strontium orthosilicate (Sr2SiO4) (space group I4/mmm) was studied in rigid-ion Morse (force field), where its bulk modulus equals 132 GPa.
Ca3LaFe4C4 (space group I4mm) was studied in DFT-PBEsol, where its bulk modulus equals 63 GPa.
Within DFT-PBEsol, dhcp palladium is found to have a bulk modulus of 205 GPa. In experiments on Pd (Fm-3m), the bulk modulus is 190 GPa (298 K).
Within DFT (LDA), TiIn3 (space group I4/mmm) is found to have a bulk modulus of 92 GPa.
Within PET-OMAD-S (machine-learned potential), TaMo2 (space group Cmcm) is found to have a bulk modulus of 235 GPa.
HfAg2Zn (space group Fm-3m) was studied in MACE-MPA-0 (machine-learned potential), where its bulk modulus equals 107 GPa.
AlB4Sb5 (space group R3m) was studied in DFT-PBEsol, where its bulk modulus equals 84 GPa.
Zr3PtCu2Al3 (space group P-62m) was studied in DFT-PBEsol, where its bulk modulus equals 143 GPa.
Ti3Ir2NiGa3 (space group P-62m) was studied in MACE-MPA-0 (machine-learned potential), where its bulk modulus equals 146 GPa.
CaAlNi4 (space group F-43m) was studied in PET-OMat-S (machine-learned potential), where its bulk modulus equals 122 GPa.
Within GAM, LiCdAlTe3 (space group Cm) is found to have a bulk modulus of 25 GPa.
Within PET-OMAD-S (machine-learned potential), CuAlSe2 (space group P42/m) is found to have a bulk modulus of 13 GPa. In the lab, CuAlSe2 (chalcopyrite, I-42d) shows a bulk modulus of 84 GPa.
MoTa2W3 (space group Cmm2) was studied in DFT-PBEsol, where its bulk modulus equals 272 GPa.
Within HISS, Pt3Hg2 (space group P-3m1) is found to have a bulk modulus of 178 GPa.
Pt2AgCu5 (space group I4/mmm) was studied in DFT-PBEsol, where its bulk modulus equals 189 GPa.
BeCd3Te2Se2 (space group Cmm2) was studied in Hartree-Fock+SOC, where its bulk modulus equals 46 GPa.